{"compound": "aqueous SiH2(OH)-AsH2", "system": "before any attack on the bond shown by the dash", "method": "ωB97M-V/SMD//B3LYP-D4", "Si-As Wiberg bond order (bond to the leaving group)": 0.99, "intrinsic atomic orbital charge on the central Si [e]": 0.97, "intrinsic atomic orbital charge on the leaving As [e]": -0.09, "HOMO energy [eV]": -9.138, "LUMO energy (may be a diffuse state) [eV]": 1.042}
{"compound": "second transition state in the aqueous cleavage of the Si-As bond of SiH2(OH)-AsH2 (a cluster model of arsenic-doped silicon) by HF2⁻", "system": "3 further explicit waters, etchant at 1 mol/L, associative path; at this point: Si-As breaks and H transfer", "method": "ωB97M-V/SMD//B3LYP-D4", "Si-As Wiberg bond order (bond to the leaving group)": 0.34, "intrinsic atomic orbital charge on the central Si [e]": 1.33, "intrinsic atomic orbital charge on the leaving As [e]": -0.29}
{"compound": "the second transition state in the aqueous cleavage of the Si-As bond of SiH2(OH)-AsH2 (a cluster model of arsenic-doped silicon) by F⁻", "system": "3 further explicit waters, etchant at 1 mol/L, associative path; at this point: Si-As breaks", "method": "ωB97M-V/SMD//B3LYP-D4", "Si-As Wiberg bond order (bond to the leaving group)": 0.22, "intrinsic atomic orbital charge on the central Si [e]": 1.37, "intrinsic atomic orbital charge on the leaving As [e]": -0.66}
{"compound": "the first transition state in the aqueous cleavage of the Si-As bond of SiH2(OH)-AsH2 (a cluster model of arsenic-doped silicon) by HF", "system": "3 further explicit waters, etchant at 1 mol/L, associative path; at this point: Si-F forms and 2 H transfers", "method": "ωB97M-V/SMD//B3LYP-D4", "Si-As Wiberg bond order (bond to the leaving group)": 0.91, "intrinsic atomic orbital charge on the central Si [e]": 1.00, "intrinsic atomic orbital charge on the leaving As [e]": -0.16, "Si-F Wiberg bond order (forming bond)": 0.32}
{"compound": "the third transition state in the aqueous oxidation of the Si-As bond of Si(OH)3-AsH2 (a cluster model of arsenic-doped silicon) by peracetic acid", "system": "3 further explicit waters, etchant at 1 mol/L, multistep oxidation; at this point: Si-As breaks", "method": "ωB97M-V/SMD//B3LYP-D4", "Si-As Wiberg bond order (bond to the leaving group)": 0.40, "intrinsic atomic orbital charge on the central Si [e]": 1.78, "intrinsic atomic orbital charge on the leaving As [e]": 0.72}
{"compound": "the second intermediate in the aqueous oxidation of the Si-As bond of SiH2(OH)-AsH2 (a cluster model of arsenic-doped silicon) by peracetic acid", "system": "3 further explicit waters, etchant at 1 mol/L, multistep oxidation; at this point: adduct after the oxidant has split", "method": "ωB97M-V/SMD//B3LYP-D4", "Si-As Wiberg bond order (bond to the leaving group)": 0.70, "intrinsic atomic orbital charge on the central Si [e]": 1.05, "intrinsic atomic orbital charge on the leaving As [e]": 0.85}